Task: estimate the rev-vdW-DF2 result for the I-loss step SiI2CH3* → SiICH3* + I* on the ScSi(010) slab (Sc/Si-terminated, bulk cell edges c < a < b) (remark: further bonds break past the saddle).
Answer: length of the breaking Si-I bond in the transition state 3.02 Å, magnitude of the TS imaginary frequency with the slab atoms held fixed 36 cm⁻¹, net Bader charge of the adsorbate at the transition state -1.12 e and ZPE correction to the forward barrier -0.01 eV